DFT results

crystal  space group  case  functional  result
Ba  Im-3m  -1.5% biaxial strain in the (001) plane  PET-OMat-S (machine-learned potential)  energy relative to the unstrained cell -1.069 meV/atom; mean in-plane stress, positive in tension 0.103 GPa
Ca5NbO6  C2/m  +2.4% uniaxial strain along [100]  WC  density of states within about 0.4 eV of the Fermi level 0.479 states/eV per atom